First-principles data

formula; space group; system; experiment; method; remark; result
Sn3S; Pmm2, #25; -; -; PET-MAD-S 1.6 (machine-learned potential); -; mean atomic volume 27.3 Å³/atom
Co2Al2Sn; P-3m1, #164; -; -; PET-OMat-S (machine-learned potential); -; enthalpy of formation -0.28 eV per atom
lithium disulfide; Fm-3m, #225; -; -; r2SCAN+D3(BJ); -; calculated band gap Eg 0.00 eV
CoPtPdNi5; P4/mmm, #123; -; -; PBEsol+DMFT; -; "max. long-lived d moment (PM state) 1.567 μ_B; largest unscreened (instantaneous) d-shell local moment 1.861 μ_B"
NbPt2Se3Te3; Cm, #8; -; -; r2SCAN+rVV10; doubtful: it includes the strain energy of another functional's geometry; enthalpy of formation -0.42 eV per atom
Mg2NbN3; Cmce, #64; -; -; r²SCAN; -; average electron effective mass 0.82 m_e
C4Cl6; R-3m; at 4.5 GPa; -; r2SCANh; -; calculated band gap Eg 4.74 eV
krypton; P6_3/mmc, #194; at p = 0.5 GPa; Kr (solid, Fm-3m) at ambient pressure: band gap = 11.6 eV (single crystal); DD-RSH-CAM; -; calculated lowest direct band-gap energy E_dir 12.24 eV
TaWIr3Co3; Amm2, #38; -; -; PET-OMat-S (machine-learned potential); -; enthalpy of formation -0.34 eV per atom
MoMnAs; P4/nmm, #129; -3% [100] uniaxial strain; -; PBEsol+DMFT; -; calculated band gap Eg 0.00 eV
Mn2CoSi3; Cmmm, #65; -; -; PET-OMat-S (machine-learned potential); not the ground state; mean atomic volume 13.2 Å³/atom
NbSI2; C2, #5; -; -; rev-vdW-DF2; -; enthalpy of formation -0.87 eV per atom
ZnS; R3m; on the lattice of ZnSe; unstrained ZnS (zincblende, F-43m): band gap = 3.68 eV (300 K); HSE; -; calculated lowest direct band-gap energy E_dir 2.623 eV
Hf2Rh4NiPd; Cmmm, #65; -; -; GGA-PBEsol; -; "ρ 13.39 g/cc; average distance from each atom to its closest neighbor 2.692 Å; lattice constant a 7.578 Å; unit-cell edge length b 7.839 Å; lattice parameter c 3.899 Å; mean bond length between the Hf site and its 12 nearest neighbours 2.736 Å"
TiCo3Al2; P4/mmm; -; -; GGA-PBEsol; -; "near-Fermi-level density of states (DOS, window half-width ≈ 0.2 eV) 0.594 states/eV per atom; spin polarisation near the Fermi level 16.60 %; VRH shear modulus G 88.30 GPa; Hill Young's modulus EH 229.7 GPa; C11 259.1 GPa; C12 179.0 GPa"
Fe2Co3Ga; P-3m1; -; -; PBEsol+DMFT; -; "max. long-lived d moment (PM state) 2.511 μ_B; largest unscreened (instantaneous) d-shell local moment 2.735 μ_B"
Cu8In2Sb; C2/m, #12; -; -; r²SCAN; -; near-Fermi-level density of states (DOS, window half-width ≈ 0.4 eV) 0.245 states/eV per atom
HOF; P2_12_12_1, #19; -; -; HSE06+D3; -; mean atomic volume 10.1 Å³/atom
YSc4N5; R-3m, #166; -; -; MACE-MPA-0 (machine-learned potential); -; bulk modulus B0 181 GPa
FeCo3Pd; P1, #1; ordered variant in Cm; -; HSE; -; "near-Fermi-level density of states (DOS, window half-width ≈ 0.4 eV) 0.341 states/eV per atom; spin polarisation near the Fermi level -41.14 %; maximum local spin moment 3.313 μ_B"
Np4O4IBr3; I4mm; -; -; MVS; -; maximum local spin moment 3.918 μ_B
2H-gallium arsenide; -; sheared by +5.4% between the [0001] and [1-100] axes; unstrained GaAs (F-43m): band gap = 1.5 eV (0 K); TPSSh; -; "calculated lowest direct band-gap energy E_dir 1.053 eV; median photon energy of the optical transitions 4.381 eV"
FeWS2Se2; C2/m; on the lattice of SnWS2Se2; -; r²SCAN; doubtful; spin polarisation near the Fermi level -22.55 %
PbGeS3; P-31m, #162; -; -; r2SCAN+rVV10; -; enthalpy of formation -0.40 eV per atom